Simulation summary

| formula | symmetry | theory | remark | density of electronic states g(E) within roughly 0.4 eV on either side of the Fermi level [states/eV per atom] |
|---|---|---|---|---|
| orthorhombic Ta-Cu-Al compound TaCu2Al | Cmmm | DFT-r2SCAN | - | 0.465 |
| VB2 | P63/mmc | DFT-PBEsol | - | 0.219 |
| InNiSe2 | P-6m2 | DFT (LDA) | doubtful | 0.715 |
| orthorhombic SrCu2Si2 (strontium copper silicide) | Fmmm | WC | - | 0.337 |